Computed values

Q: What does PET-OMat-S (machine-learned potential) give for cubic Ca₆BiSbN₂ (Fm3̄m, no. 225)?
A: The ΔEf is -1.07 eV per atom.

Q: What does PET-OMat-S (machine-learned potential) give for Hf4C3N (R-3m) (-1.2% biaxial strain in the (11-20) plane)?
A: The volume is 12.1 Å^3/atom.